Simulation summary

When Ti2VC3 (space group P-3m1) is calculated with r2SCAN, the K0 is 283 GPa. When ordered Sn0.75Ge0.25O2 (space group Immm) is calculated with r2SCAN, the elastic shear modulus is 102 GPa and the tensile modulus is 264 GPa. When TlCu3Te3 (space group R-3) is calculated with r2SCAN, the crystal density is 6.97 g/cm³, the energy above the convex hull of competing phases is 31 meV atom⁻¹, the cohesive energy of the solid is 3.08 eV/atom and the total DOS at the Fermi energy is 0.67 per eV per atom. We ran r2SCAN on the Sc2HfSe4(110) surface (space group Cmmm) and found that its surface energy per unit area is 0.69 J/m².